Simulation summary

Calculations on Se(N) in ZnGaNO (Pca2_1) (substitution level 1/8) with PBEsol (remark: doubtful) yield a substitutional energy of 1.96 eV.